P21/c-phase ZrO2 with an uncompensated oxygen-vacancy concentration of 3.12% of oxygen sites (lattice-matched to the (111) plane of the polar phase at 0% biaxial strain, in its own lowest-energy orientation, Zr32O62 supercell) was studied in GGA-PBEsol (remark: not checked against measurements; the monoclinic phase is strongly distorted), where its long-axis lattice parameter of the pseudocubic cell equals 5.372 Å.